Calculated properties

Pt-for-Se substitution in a freestanding 2H-phase MoSe2 monolayer; HSE06 hybrid DFT (remark: such sites, shapes and spins missed their lab check); net spin magnetic moment (q = +1): 1 Bohr magnetons; distance from Pt to the nearest Mo atom, charge state q = +1: 2.60 Å; Bader net charge on platinum in charge state +1: -0.47 e; net spin magnetic moment (q = 0): 0.0 Bohr magnetons; distance from Pt to the nearest Mo atom, charge state q = 0: 2.62 Å; Bader net charge on platinum in charge state 0: -0.49 e
Al(CH3)3Cl* dissociation into Al(CH3)2Cl* and CH3* on the Al-terminated θ-CuAl2(001) surface; RPBE//rev-vdW-DF2 (remark: the saddle has no imaginary mode on a rigid slab; an earlier saddle may be higher); Ea from the adsorbed reactant: 0.49 eV
clean p(2×2)-reconstructed Si(100) surface with asymmetric dimers compared with amorphous Al2O3 bearing 7.2 OH groups per nm², initial uptake of GeCl4 with no inhibitor, partial pressure of the precursor: 10 Pa; transition-state theory on r2SCAN+rVV10 (no better than guessing on published processes) (remark: this method missed its lab check on sticking probabilities; first steps on ideal surfaces, not a film's selectivity; one patch of a glass that a learned potential made; the slab has a lower form; this approach missed its lab check on selectivity; uptake on bare Si may be too low); base-10 logarithm of the relative uptake rate on bare silicon versus Al2O3 at 400 °C: -1.1; base-10 logarithm of the relative uptake rate on bare silicon versus Al2O3 at 500 °C: -0.9; base-10 logarithm of the relative uptake rate on bare silicon versus Al2O3 at 600 °C: -0.6
the reaction AlF3* → AlF2* + F* on Al-terminated RuAl(100); harmonic transition-state theory on r2SCAN+rVV10//rev-vdW-DF2 (remark: the same calculation in rev-vdW-DF2 missed its lab check on barriers); log10(kf/s⁻¹) at 200 °C: -2.3; log10(kf/s⁻¹) at 300 °C: 0.4; log10(kf/s⁻¹) at 400 °C: 2.3; base-10 logarithm of the per-site reverse rate constant in s⁻¹ at 300 °C and unit coverages: 8.5; log10 of the reaction probability per gas-surface collision at 300 °C: 0.0
the gas-phase ion-pair formation e⁻ + LaCl3(C2H4) → LaCl3⁻ + C2H4⁺ + e⁻; CCSD(T)//ωB97X-D3(BJ) (remark: not checked against measurements); thermochemical onset at 0 K: 9.65 eV
the reaction Ta(CH3)Cl* → Ta(CH3)* + Cl* on N-terminated ε-TaN(10-11); rev-vdW-DF2 (remark: this method puts whole depositions too far uphill); surface reaction energy ΔE, each adsorbate in its own cell: 0.15 eV
SnO2 (P42/mnm) doped on the Sn site at an atomic ratio Si/(Si+Sn) of 4.17% (1.1×10²¹ cm⁻³), neutral dopants in a periodic supercell, undoped r2SCAN lattice parameters, without SOC; HSE06 on r2SCAN geometries (remark: not checked against measurements); number of itinerant carriers in the host bands per dopant: 0.00; calculated Eg (undoped host): 2.828 eV; energy separation of filled and empty bands in the doped crystal at the calculated k-points: 2.625 eV
gas-phase reaction Fe(dmamp)3 → Fe(dmamp)2 + dmamp, dmamp: 1-dimethylamino-2-methyl-2-propoxo; a collision-limit estimate on ωB97M-V//PBE0-D3(BJ) (remark: not checked against measurements; a ground state's spin is unsure); maximum possible log10 k∞ at 200 °C, k∞ in s⁻¹: -6.5; maximum possible log10 k∞ at 300 °C, k∞ in s⁻¹: -1.6; maximum possible log10 k∞ at 400 °C, k∞ in s⁻¹: 1.9
tetragonal ordered Ge0.25Si0.75 (P-4m2), tantalum-for-silicon substitution (TaSi), chemically ordered alloy, 2g lattice site, coordination shell of 2 Si and 2 Ge with mean radius 2.38 Å; r2SCAN with HSE06 band edges (remark: this method missed its lab check); most positive stable charge: 1 e; q_min (lowest stable charge state): -1 e
hexagonal Ti (P63/mmc), sheared along [2-1-10] on (0001), cell otherwise free to relax; r2SCAN meta-GGA (remark: in r2SCAN the structure is unstable, or nearly so, even before it's strained); initial shear modulus: 53 GPa
interstitial O in amorphous In-Ga-Zn oxide (In:Ga:Zn = 1:1:2), at a site where it rests at charge 0 as a peroxide ion, with O bonded to Ga at 1.97 Å, Ga at 2.05 Å, and O bonded to Ga at 1.92 Å, Zn at 1.95 Å; r2SCAN meta-GGA (remark: a learned potential made the glass; not checked against measurements, and a related check on crystals missed; a single hole may be bound too weakly; one site in one model; includes a lasting rearrangement of the glass); U_eff: -0.41 eV
F-covered monoclinic HfO2(-111), 18.3 F atoms/nm², top Hf atom (originally bonded to already come out onto the surface, 6.3 Å from its site, and has 6 F) carrying 2 C2H5 (the surface has 2 F fewer), reconstructed surface, 1.31 nm² cell; r2SCAN+rVV10 (remark: the surface has many rebuilt forms, and lower ones may exist; the surface is metastable, as it has a lower form); Bader net atomic charge (NAC) of Hf: 2.57 e; total ligand charge from Bader analysis: -1.03 e; outward relaxation of the Hf atom: 0.07 Å; shortest bond distance from the Hf atom to the surface: 2.19 Å; residual coordination number of the Hf atom to the surface: 3
N_O in amorphous In-Ga-Zn-O (In:Ga:Zn = 10:1:1), for EF at the conduction band minimum and ½N2 and ½O2 reservoirs, at the oxygen site formerly bound to indium at 2.09, 2.15 and 2.18 Å; DD-PBE0 (remark: a learned potential made the glass; not checked against measurements, and a related check on crystals missed; one site in one model); E_f (q = +1): 5.43 eV; E_f (q = -1): 4.00 eV
monoclinic HfO2 (P21/c), sulfur-for-oxygen substitution (SO), 3-fold Hf-coordinated O site, mean distance 2.08 Å, total magnetic moment 1 μB for q = +3 and 0 μB for q = +2; HISS (remark: it has rearranged away from the named sites; one charge is never the lowest (negative U); such values missed their lab check); classical (Franck-Condon) emission energy for radiative electron capture at charge +3: 3.55 eV
the aqueous oxidation of the Si-Ge bond of SiH2(GeH3)-GeH3 (a cluster model of SiGe) by H2O2 with HCl, 3 further explicit waters, etchant at 1 mol/L, its parts already together, one-step oxidation; B3LYP-D4/C-PCM (remark: this method missed its lab check; ωB97M-V's barriers for Ge and SiGe are far above those from measured etch rates); increase in Gibbs energy at 25 °C across the pair of points setting the barrier in ωB97M-V: 118.6 kJ mol⁻¹
(NH2 + H)/AlN(10-10) at full coverage (one NH2 atop each surface Al, one H atop each surface N), band of the bend of NH bonded to three Al (the higher in wavenumber of 2 such; one mode per cell) at the reacting site before the step N-H* + MoO2Cl2 → N-MoO2Cl* + HCl, simulation cell of 0.9 nm²; DFT (PBEsol); harmonic frequency: 1000 cm⁻¹